Calculated properties

r²SCAN+rVV10 gives an Al atom (bonded to 2 C and Cl, and to O of the surface) of intact adsorbed AlMe2Cl on clean anatase TiO2(101) surface (θ = 0.86 nm⁻²) a min. Al-C bond distance of 1.95 Å, a maximum bond distance r_max(Al–C) of 1.97 Å, a length of the Al–Cl bond of 2.28 Å, an Al–O(surf) bond length of 1.84 Å and a height h above the top non-H atom of the adsorbate-free slab of 1.7 Å. r²SCAN+rVV10 gives an Al atom (in C2H6Al; bonded to 2 C, and to N and Ti of the surface) of the adsorbed product of the step AlMe3 → AlMe2* + Me* on clean TiN(100) surface (θ = 0.86 nm⁻²) (remark: the program warned about the relaxation's electronic state; the product may have lower forms) a min. Al-C bond distance of 1.99 Å, a maximum bond distance r_max(Al–C) of 2.00 Å, an Al–N(surf) bond length of 1.92 Å, an Al–Ti(surf) bond length of 2.69 Å and a height h above the top non-H atom of the adsorbate-free slab of 1.9 Å.